Calculated properties

According to DFT (r2SCAN), neutral scandium on the thorium site in Sc$_3$ThAs$_4$ [Pm$\bar{3}$m] (32-atom cell) has a density of electronic states g(E) within roughly 0.4 eV on either side of the Fermi level of 0.248 states/eV per atom. According to DFT (LDA), Ti$_2$Zr$_2$CN$_3$ [R$\bar{3}$m] has a density of electronic states g(E) within roughly 0.4 eV on either side of the Fermi level of 0.334 states/eV per atom. At the PBE+D3(BJ) level, a neutral H interstitial in 1T-NbS2 [P-3m1] (under +1% of biaxial strain in the (0001) plane, 27-atom cell) shows a density of electronic states g(E) within roughly 0.4 eV on either side of the Fermi level of 0.371 states/eV per atom. According to GFN1-xTB (tight binding), a cobalt dopant on a silicon site (site 2 of 5) in CSi$_5$ [P3m1] (1 in 20) has a density of electronic states g(E) within roughly 0.4 eV on either side of the Fermi level of 0.356 states/eV per atom. At the DFT (PBE) level, ZrTiN [Cmmm] shows a density of electronic states g(E) within roughly 0.4 eV on either side of the Fermi level of 0.561 states/eV per atom. At the DFT (r2SCAN) level, a phosphorus dopant on a carbon site (site 1 of 6) in TaSi$_5$C$_6$ [P3m1] (16.7% P) (remark: doubtful: the average over energy may be far from the value at the Fermi level itself, and can even change the other way) shows a density of electronic states g(E) within roughly 0.4 eV on either side of the Fermi level of 0.155 states/eV per atom. According to LAK, ZrHf$_2$C$_2$N [P3m1] (under +2.4% of biaxial strain in the (0001) plane) has a density of electronic states g(E) within roughly 0.4 eV on either side of the Fermi level of 0.163 states/eV per atom. According to DFT (PBEsol), filled skutterudite Fe$_4$LaSb$_{12}$ (remark: doubtful) has a density of electronic states g(E) within roughly 0.4 eV on either side of the Fermi level of 0.372 states/eV per atom. At the DFT (LDA) level, a neutral As vacancy in lautite (CuAsS) [Pnma] (24-atom cell) shows a density of electronic states g(E) within roughly 0.4 eV on either side of the Fermi level of 0.302 states/eV per atom. According to DFT (PBE), ordered GaSb$_{0.75}$P$_{0.25}$ [P$\bar{4}$3m] (remark: doubtful) has a density of electronic states g(E) within roughly 0.4 eV on either side of the Fermi level of 0.044 states/eV per atom. At the DFT (PBEsol) level, TiCuK$_2$S$_4$ [P$\bar{6}$m2] shows a density of electronic states g(E) within roughly 0.4 eV on either side of the Fermi level of 0.471 states/eV per atom, an electron spin polarization in an energy window around E$_F$ of -20.22 % and a largest atomic spin magnetic moment of 0.229 μ_B. According to revTPSS, a neutral vacancy on the titanium sublattice in B2 RuTi (32-atom cell) has a density of electronic states g(E) within roughly 0.4 eV on either side of the Fermi level of 0.376 states/eV per atom.